bare Ir(111) surface, C atom (bonded to H and 2 C, and to Ir of the surface; one of 2 alike) of intact adsorbed MgCp2, adsorbed at an areal density of 0.98/nm² by RPBE ΔSCF on r²SCAN+rVV10 geometries (remark: not checked against measurements; partly dissociated, with a bond stretched by over 18%) => core-level C 1s binding-energy shift (relative to C bonded to H, 2 C and Mg in gaseous MgCp2, after adding the adsorbate-free surface's work function) -0.54 eV
Si-I, Sb–C defect pair (Sb_Si–C_Si), charge -1, atom: C with 3 Si at 1.87 to 1.89 Å, part of the defect by PBEsol ΔSCF on r²SCAN geometries (remark: such values missed their lab check; one k-point can split like atoms by about 0.3 eV) => C 1s XPS chemical shift vs. C on the Si site (q = 0) -1.86 eV
bare amorphous InGaZnO4 substrate, C atom (in C2H5O; bonded to 3 H and C) of reacted Si(OEt)4 (split into C6H15O3Si (on O and Zn) and C2H5O (on Zn)), adsorbed at an areal density of 0.86/nm² by PBEsol ΔSCF on r²SCAN+rVV10 geometries (remark: not checked against measurements; one small patch, and a learned potential made the glass; other products may be lower) => core-level C 1s binding-energy shift (relative to C bonded to 3 H and C in gaseous Si(OEt)4) -0.34 eV
clean (100)-oriented TiN surface, C atom (in C4F6; bonded to F and 2 C; one of 2 alike) of reacted octafluorocyclobutane (split into C4F6 (on Ti) and 2 × F (on Ti)), adsorbed at an areal density of 0.86/nm² by PBEsol ΔSCF on r²SCAN+rVV10 geometries (remark: not checked against measurements; other products may be lower; a charge-transfer final state, so the main line may lie higher) => core-level C 1s binding-energy shift (relative to C bonded to 2 F and 2 C in gaseous C4F8, after adding the adsorbate-free surface's work function) -6.26 eV
bare Mo(110) surface, C atom (bonded to O and Ru, and to 3 Mo of the surface; one of 3 alike) of intact adsorbed tricarbonyl(1,3-cyclohexadiene)ruthenium, adsorbed at an areal density of 0.89/nm² by PBEsol ΔSCF on r²SCAN+rVV10 geometries (remark: not checked against measurements) => core-level C 1s binding-energy shift (relative to C bonded to O and Ru in gaseous Ru(chd)(CO)3, after adding the adsorbate-free surface's work function) -3.28 eV
clean (-111)-oriented monoclinic HfO2 surface, C atom (in C2H6N; bonded to 3 H and N; one of 2 alike) of the adsorbed product of the step Hf(NMe2)4 → Hf(NMe2)3* + NMe2*, adsorbed at an areal density of 0.76/nm² by PBEsol ΔSCF on r²SCAN+rVV10 geometries (remark: not checked against measurements; the product may have lower forms) => C 1s binding energy shift relative to C bonded to 3 H and one N in gas-phase TDMAH -1.06 eV
Si0.5Ge0.5(100) passivated with OH on the Si end and H on the Ge end of every dimer, switching sides from one dimer to the next in the row, C atom (in C2H4O2; bonded to 2 O and C, and to Ge of the surface) of reacted acetic acid (inserted into a surface Ge-Si bond), adsorbed at an areal density of 0.82/nm² by PBEsol ΔSCF on r²SCAN+rVV10 geometries (remark: not checked against measurements; one random arrangement of the alloy; other products may be lower) => C 1s binding energy shift relative to C bonded to 2 O and C in gas-phase AcOH -3.37 eV
OH-terminated α-cristobalite SiO2(101) bearing 4.9 single Si–OH groups per square nanometer, C atom (in C7H10HfN; bonded to 3 H and N) of the adsorbed product of the step O-Hf(C5H5)(NMe2)2* → O-Hf(C5H5)(NMeCH2)* + HNMe2 (earlier: HfCp(NMe2)3 binds at O-H and loses NMe2 as HNMe2), adsorbed at an areal density of 0.61/nm² by r²SCAN ΔSCF on r²SCAN+rVV10 geometries (remark: not checked against measurements; the product may have lower forms) => BE(C 1s) − BE(C 1s of C bound to 3 H and one N in gas-phase HfCp(NMe2)3) -0.35 eV, C 1s core-level shift in the initial-state approximation, referenced to C bonded to 3 H and N in gaseous tris(dimethylamido)cyclopentadienylhafnium 0.19 eV, electronic relaxation component of the C 1s core-electron binding energy (CEBE) shift from C coordinated by 3 H and one N in gas-phase (C5H5)Hf[N(CH3)2]3 -0.54 eV
hydroxylated monoclinic ZrO2(-111), with 4.5 bridging OH per nm², C atom (in C11H24HfN3; bonded to 3 H and N; one of 6 alike) of reacted HfCp(NMe2)3 (turned into C11H24HfN3 (with H from the slab, on O)), coverage 0.75 per nm² by r²SCAN ΔSCF on r²SCAN+rVV10 geometries (remark: not checked against measurements; other products may be lower) => BE(C 1s) − BE(C 1s of C bound to 3 H and one N in gas-phase HfCp(NMe2)3) -0.56 eV, C 1s core-level shift in the initial-state approximation, referenced to C bonded to 3 H and N in gaseous tris(dimethylamido)cyclopentadienylhafnium 0.63 eV, electronic relaxation component of the C 1s core-electron binding energy (CEBE) shift from C coordinated by 3 H and one N in gas-phase (C5H5)Hf[N(CH3)2]3 -1.19 eV
clean (110)-oriented NiAl surface, C atom (bonded to O and Cr; one of 4 alike) of intact adsorbed Cr(CO)6, adsorbed at an areal density of 1.08/nm² by PBEsol ΔSCF on r²SCAN+rVV10 geometries (remark: not checked against measurements; at best metastable, as a reacted form is lower) => binding-energy shift ΔEb of the C 1s photoemission peak after adding the work function of the surface without adsorbates, taking C attached to O and Cr in gas-phase Cr(CO)6 as zero -2.42 eV
Ru(0001) with 1 ML of H in fcc sites, C atom (in C9H24NO3Si, which has no bond to the surface; bonded to 2 H, O and C; 4.1 Å above the adsorbate-free surface's top heavy atom; one of 2 alike) of reacted (3-aminopropyl)triethoxysilane (turned into C9H24NO3Si (with H from the slab, with no bond to the surface)), adsorbed at an areal density of 0.63/nm² by r²SCAN ΔSCF on r²SCAN+rVV10 geometries (remark: not checked against measurements; other products may be lower; the hole is probably overscreened in this small cell) => core-level C 1s binding-energy shift (relative to C bonded to 2 H, O and C in gaseous APTES, after adding the adsorbate-free surface's work function) 0.43 eV, final-state (screening) part of the C 1s shift (relative to C bonded to 2 H, O and C in gaseous APTES, after adding the adsorbate-free surface's work function) -1.36 eV
clean (110)-oriented RuAl surface, C atom (in C4H12N2Si; bonded to 3 H and N; one of 4 alike) of reacted SiH2(NMe2)2 (split into C4H12N2Si (on Al and Ru) and 2 × H (on Ru)), adsorbed at an areal density of 1.00/nm² by PBEsol ΔSCF on r²SCAN+rVV10 geometries (remark: not checked against measurements; other products may be lower; the hole is probably overscreened in this small cell; a charge-transfer final state, so the main line may lie higher) => core-level C 1s binding-energy shift (relative to C bonded to 3 H and N in gaseous SiH2(NMe2)2, after adding the adsorbate-free surface's work function) -0.70 eV
SiO2 on 4H-SiC(0001) and (000-1), C atom (bonded to 1 C at 1.47 Å and 3 Si at 1.83 to 1.92 Å; bonded to the added C; 3.4 Å into the 4H-SiC from the interface at the C face (000-1) of 4H-SiC) at interstitial C (charge -1; spin moment 1 μB; 2.2 Å into the 4H-SiC from the interface at the C face (000-1) of 4H-SiC) in a stack by PBEsol ΔSCF on HSE06 geometries (remark: atoms' shifts narrowly missed their lab check; one small model of the interface; the mean of any spin-split line) => defect-induced shift in the C 1s binding energy of the same atom -0.34 eV
4H-SiC [P63mc, No. 186], P–B defect pair (P_Si–B_C), 4H polytype, charge 0, on the C site with 4 Si at 1.89 Å and the Si site with 4 C at 1.88 to 1.89 Å, atom: C with 1 P at 1.84 Å and 3 Si at 1.91 to 1.92 Å, 1.8 Å from the defect by HSE06 ΔSCF on r²SCAN geometries (remark: such values missed their lab check) => ΔEB(C 1s) relative to the same site in the perfect lattice 0.62 eV, C 1s core-level binding energy shift relative to the average over C sites in the perfect crystal 0.59 eV
(0001) surface of β-Si3N4 with NH2 and NH coverages of 6.0 and 6.0 nm⁻², C atom (in C5H13O2Si; bonded to 2 H and 2 C) of the adsorbed product of the step N-H* + Si(nPr)(OMe)3 → N-Si(nPr)(OMe)2* + MeOH, adsorbed at an areal density of 0.67/nm² by r²SCAN ΔSCF on r²SCAN+rVV10 geometries (remark: not checked against measurements; the product may have lower forms) => core-level C 1s binding-energy shift (relative to C bonded to 2 H and 2 C in gaseous Si(nPr)(OMe)3) -1.33 eV, initial-state part of the C 1s shift (relative to C bonded to 2 H and 2 C in gaseous Si(nPr)(OMe)3) -0.42 eV, final-state (screening) part of the C 1s shift (relative to C bonded to 2 H and 2 C in gaseous Si(nPr)(OMe)3) -0.91 eV
bare W(110) surface, C atom (in C8H24N4Ta; bonded to 3 H and N; C-N 1.47 Å; one of 6 alike) of reacted Ta(NMe2)5 (split into C8H24N4Ta (on W) and C2H6N (on W)), adsorbed at an areal density of 0.88/nm² by RPBE ΔSCF on r²SCAN+rVV10 geometries (remark: not checked against measurements; other products may be lower) => C 1s core-level shift (CLS) referenced to C bonded to 3 H and N in a free Ta(NMe2)5 molecule, with the adsorbate-free substrate's work function added -0.51 eV
bare Rh(111) surface, C atom (bonded to O and Co, and to 3 Rh of the surface; one of 2 alike) of intact adsorbed dicobalt hexacarbonyl tert-butylacetylene, adsorbed at an areal density of 1.01/nm² by PBEsol ΔSCF on r²SCAN+rVV10 geometries (remark: not checked against measurements; at best metastable, as a reacted form is lower) => core-level C 1s binding-energy shift (relative to C bonded to O and Co in gaseous CCTBA, after adding the adsorbate-free surface's work function) -2.28 eV
clean (10-10)-oriented AlN surface, C atom (in C5H7O2; bonded to 3 H and C; C-C 1.53 Å) of reacted acetylacetone (enol) (split into C5H7O2 (on Al and N) and H (on N)), adsorbed at an areal density of 1.08/nm² by r²SCAN ΔSCF on r²SCAN+rVV10 geometries (remark: not checked against measurements; other products may be lower) => shift in carbon 1s binding energy from that of carbon bonded to 3 H and one C and lying 1.50 Å from its heavy neighbour in gaseous acetylacetone (Hacac) -2.20 eV, initial-state part of the C 1s shift (relative to C bonded to 3 H and C in gaseous Hacac, 1.50 Å from its heavy neighbour) -0.74 eV, final-state (screening) part of the C 1s shift (relative to C bonded to 3 H and C in gaseous Hacac, 1.50 Å from its heavy neighbour) -1.46 eV
bare (100)-oriented germanium surface with asymmetric dimers in a primitive (2×2) pattern, C atom (in C2H5; bonded to 3 H and C) of reacted ZnEt2 (split into C2H5Zn (on Ge) and C2H5 (on Ge)), adsorbed at an areal density of 0.78/nm² by PBEsol ΔSCF on r²SCAN+rVV10 geometries (remark: not checked against measurements; other products may be lower) => core-level C 1s binding-energy shift (relative to C bonded to 3 H and C in gaseous ZnEt2) -1.02 eV
clean C54-TiSi2(001), C atom (bonded to H, C and N) of intact adsorbed pyrrole, adsorbed at an areal density of 0.64/nm² by PBEsol ΔSCF on r²SCAN+rVV10 geometries (remark: not checked against measurements; the thin slab distorts; the surface is metastable, as it has a lower form) => core-level C 1s binding-energy shift (relative to C bonded to H, N and C in gaseous pyrrole, after adding the adsorbate-free surface's work function) -1.77 eV
am-Al2O3 with a surface OH concentration of 7.2 per nm², C atom (bonded to 2 H, N and C) of intact adsorbed BuNH2, adsorbed at an areal density of 0.90/nm² by HSE06 ΔSCF on r²SCAN+rVV10 geometries (remark: not checked against measurements; one small patch, and a learned potential made the glass; the surface is metastable, as it has a lower form) => core-level C 1s binding-energy shift (relative to C bonded to 2 H, N and C in gaseous BuNH2) 0.48 eV
CoSi2(111) (bare, Si-Co-Si termination), C atom (bonded to H and C, and to Si and Co of the surface; one of 2 alike) of intact adsorbed C2H2, adsorbed at an areal density of 0.91/nm² by PBEsol ΔSCF on r²SCAN+rVV10 geometries (remark: not checked against measurements) => ΔBE(C 1s) vs. C bonded to H and C in C2H2(g), adsorbate-free work function added -2.72 eV
bare Cu(111), C atom (bonded to O and 2 C; one of 2 alike) of intact adsorbed acetylacetone (enol), coverage 1.14 per nm² by r²SCAN ΔSCF on r²SCAN+rVV10 geometries (remark: not checked against measurements) => core-level C 1s binding-energy shift (relative to C bonded to O and 2 C in gaseous Hacac, 1.25, 1.43 and 1.50 Å from its heavy neighbours, after adding the adsorbate-free surface's work function) -2.16 eV, initial-state part of the C 1s shift (relative to C bonded to O and 2 C in gaseous Hacac, 1.25, 1.43 and 1.50 Å from its heavy neighbours, after adding the adsorbate-free surface's work function) 1.39 eV, final-state (screening) part of the C 1s shift (relative to C bonded to O and 2 C in gaseous Hacac, 1.25, 1.43 and 1.50 Å from its heavy neighbours, after adding the adsorbate-free surface's work function) -3.55 eV